DFT results

La2ScAlO6 [R3]
functional: vdW-DF-C09
calculated widest gap near the Fermi level: 4.107 eV
calculated gap between filled and empty levels: 4.107 eV

Al₅GaP₆ [No. 115], Zn substituting for Al (ZnAl) (site 3 of 3), 1 of 20 replaced
functional: DFT-HSE06
calculated widest gap near the Fermi level: 1.998 eV
calculated gap between filled and empty levels: 0.000 eV

Bi₂SnMg [No. 122], Pb substituting for Sn (PbSn), Pb doping level: 10%
functional: TPSSh
remark: doubtful
calculated widest gap near the Fermi level: 0.279 eV
calculated gap between filled and empty levels: 0.279 eV

RbAgO2 [Cmcm]
functional: HSEsol
calculated widest gap near the Fermi level: 2.877 eV
calculated gap between filled and empty levels: 2.877 eV